{"compound": "amorphous InGaZnO4 quenched at 270 K/ps", "system": "O atom (bonded to 2 In, 1 Ga and 1 Zn; to 2 In and 1 Ga without the defect; 2.79 Å from the defect) at an O vacancy holding one H (charge -1; as H on metal; the missing O was bonded to 1 In, 1 Ga and 1 Zn; nearest metals Zn at 1.6 Å, In at 2.0 Å, Ga at 2.5 Å, Zn at 3.1 Å and Zn at 3.5 Å)", "method": "HSE06 on r2SCAN geometries", "remark": "such values missed their lab check; a learned potential made the glass; it may ionize in a larger cell; metals trap two of the electrons, and in HSE06 such forms are almost never as stable as charge +1; includes a lasting rearrangement of the glass", "quadrupole coupling C_Q of ¹⁷O [MHz]": 4.04}